DFT-r2SCAN run on Ca2BiTaO6 in R3 finished: formation energy = -2.81 eV per atom